Computed values

Within DD-PBE0, a V_O+2H complex in a-InGaZnO (In:Ga:Zn = 5:1:6) (remark: a learned potential made the glass; not checked against measurements; a larger cell would probably lower r2SCAN's barrier at some sites) is found to have a std. dev. over sites of the min. single-hop barrier height, 2 H on metals → H on metal + OH, q = 0 of 0.23 eV and a standard deviation among sites of the lowest energy barrier for two metal-bonded hydrogen atoms to combine into H2 in a single hop (charge 0) of 0.19 eV.
amorphous indium gallium zinc oxide (In:Ga:Zn = 3:1:1 in atomic ratio) with interstitial hydrogen was studied in hybrid DFT (HSE06) (remark: a learned potential made the glass; not checked against measurements; only 6 of 32 sites gave a value; a larger cell would probably lower r2SCAN's barrier at most sites), where its SD over sites of the lowest one-hop barrier from H on a metal to a hydroxyl, charge state -1 equals 0.30 eV.